Computed values

When Sc2Mo3O12 (Pbcn) is calculated with r²SCAN, the incompressibility is 33 GPa.